First-principles data

Mg substituting for Ir at the Σ3 (112)[1-10] symmetric tilt grain boundary in CsCl-type IrAl (most stable site, one solute atom per 0.88 nm²) was studied in r2SCAN, where its minimum Mg-Ir distance from the solute equals 2.56 Å, its minimum Mg-Al distance from the solute equals 2.65 Å, its Bader charge of the magnesium solute equals 1.60 e and its Mg solute Voronoi volume equals 14.7 Å^3.